PBEsol gives Al<sub>2</sub>InSb<sub>3</sub> (P3m1) (+1% uniaxial strain along [0001]) (remark: without LO-TO splitting) a highest phonon wavenumber at q = 0 (without LO–TO splitting) of 313 1/cm.
MACE-MPA-0 (machine-learned potential) gives Th<sub>2</sub>AsO<sub>2</sub>I (P4mm) (remark: without LO-TO splitting) a highest phonon wavenumber at q = 0 (without LO–TO splitting) of 448 1/cm.
PET-MAD-S 1.6 (machine-learned potential) predicts that ZnCdSSe (Pmm2) (+1.6% uniaxial strain along [001]) (remark: without LO-TO splitting) has a highest phonon wavenumber at q = 0 (without LO–TO splitting) of 275 1/cm.
EAM (force field) gives B2 AlCo (Pm-3m) (+1% biaxial strain in the (110) plane, other dimensions held) (remark: without LO-TO splitting) a highest phonon wavenumber at q = 0 (without LO–TO splitting) of 365 1/cm.